DFT results

HSE run on zinc-blende Ge0.5Si0.5, Ni_i, ordered model, charge q = 0 (remark: rough, as an atom is too loosely held to be harmonic) finished: k_stretch(Ni–Si) for the 3 nearest Si atoms = 3.4 eV/Å², k_stretch(Ni–Ge) for the 3 nearest Ge atoms = 3.4 eV/Å²